Compound & Symmetry & Functional & Energy relative to the composition-weighted average of Ti$_{2}$Pt$_{3}$Ni$_{3}$ and Hf$_{2}$Pt$_{3}$Ni$_{3}$ in their Pmmm forms [meV/atom] \\
\hline
orthorhombic Ni$_{6}$Pt$_{6}$Ti$_{3}$Hf & Fmm2 & DFT (r2SCAN) & 5.882 \\